DFT results

crystal; symmetry; system; theory; remark; result
Hf2ZrVO8; Cmmm; -3.6% biaxial strain in the (001) plane; SCAN; -; net spin moment 0.1 μ_B/atom
Sc2AlB3N6; #156; lattice parameters set to Ga2AlB3N6 values; r2SCAN+D3(BJ); -; "average nearest-neighbour interatomic distance 1.765 angstrom; average first-shell bond length around the Sc site 2.100 angstrom"
InAl5Sb6; P31m; +1.2% biaxial strain in the (10-10) plane; GLLB-SC; -; hole effective mass (harmonic mean over directions) 0.209 m_e
NbWCo6; #187; spin-polarized, FM; GGA-PBE; -; "electronic DOS in a window of about ±0.2 eV centered on the Fermi energy 0.837 states/eV per atom; spin polarization P close to the Fermi level 7.13 %; largest atomic spin magnetic moment 0.424 Bohr magnetons"
Al3P2Sb; #156; lattice parameters set to Ga3P2Sb values; PET-OMat-S (machine-learned potential); without LO-TO splitting; ω_max(Γ) 416 cm⁻¹
Al4TeSeS2; #156; -; HSE06@PBE; -; computed band gap Eg 1.0 eV
ScAlO3; R3c; -; GGA-PBEsol; without LO-TO splitting; ω_max(Γ) 700 cm⁻¹
TiSiC2; #186; -; optB88-vdW; -; computed band gap Eg 1.2 eV
NaLaZr2O6; #123; -; MACE-MPA-0 (machine-learned potential); -; ΔEf -3.3 eV atom⁻¹
Li4C2PN3; #38; uniaxially strained by -1.2% along [001]; GGA-PBEsol; -; computed band gap Eg 2.1 eV
InGaAl2O6; #146; under an applied pressure of 6 GPa; GGA-PBEsol; -; average volume per atom 10 Å³ per atom
SrLaGaO4; #107; -1.5% (100) biaxial strain; GGA-PBEsol; -; "energy relative to the unstrained structure 5.783 meV atom⁻¹; mean in-plane stress (negative in compression) -4.590 GPa"
Ba3Sn2TiO9; #123; -; rigid-ion Morse (force field); -; average volume per atom 14 Å³ per atom
ZrNbO4; #166; -; DFT-LDA; -; electronic DOS in a window of about ±0.2 eV centered on the Fermi energy 0.909 states/eV per atom
TaMo2N3; P-3m1; at 9 GPa; GGA-PBEsol; -; average volume per atom 10 Å³ per atom
BaPbSn2O6; #38; under biaxial strain of +1% in the (001) plane, other dimensions fixed; r2SCAN meta-GGA; -; conduction-band effective mass 0.24 m_e